Calculated properties

Formula & Space group & System & Functional & Remark & Substitutional energy [eV] \\
\hline
orthorhombic ZrGe$_2$Si$_3$N$_8$ & Imm2 & C dopant on a N site (next to 1 Ge and 3 Si), 1 in 16 & vdW-DF-cx & doubtful: it includes the strain energy of another functional's geometry & 3.64 \\